{"formula": "HfSiC2", "sg": "P63mc", "xc": "DFT-PBEsol", "bulk modulus B0 [GPa]": 174}
{"formula": "Cd5S2Te3", "sg": "Imm2", "xc": "Stillinger-Weber (force field)", "bulk modulus B0 [GPa]": 49}
{"formula": "ZnTiN2", "sg": "I-42d", "xc": "PET-OMat-S (machine-learned potential)", "Hill-averaged shear modulus GH [GPa]": 56.78, "VRH Young's modulus [GPa]": 151.5, "elastic constant C11 [GPa]": 199.6, "elastic constant C12 [GPa]": 119.9, "elastic constant C13 [GPa]": 130.3, "elastic constant C33 [GPa]": 210.8}
{"formula": "Mo6B3C", "sg": "Amm2", "case": "-1% (001) biaxial strain", "xc": "r²SCAN+D3(BJ)-ATM+SOC", "density of states within about 0.2 eV of the Fermi energy [states/eV per atom]": 0.472, "strain energy [meV/atom]": 2.844, "average of the two in-plane principal stresses (tension taken as positive) [GPa]": -3.935}
{"formula": "CsKBr2", "sg": "R-3m", "xc": "DFT-PBEsol", "orientationally averaged effective hole mass (harmonic average) [m_0]": 1.412, "Hill-averaged shear modulus GH [GPa]": 6.63, "VRH Young's modulus [GPa]": 17.12, "elastic constant C11 [GPa]": 21.40, "elastic constant C12 [GPa]": 7.69}
{"formula": "AgZr3", "sg": "P-6m2", "xc": "DFT-HSE06", "computed VBM–CBM gap [eV]": 0.0}
{"formula": "CsIrO2", "sg": "P-3m1", "xc": "DFT-r2SCAN", "remark": "without LO-TO splitting", "top zone-centre optical mode [cm-1]": 486}
{"formula": "B4P2AsSb", "sg": "Pmm2", "xc": "DFT-PBEsol", "computed smallest valence-to-conduction band gap at the same k-point [eV]": 0.727}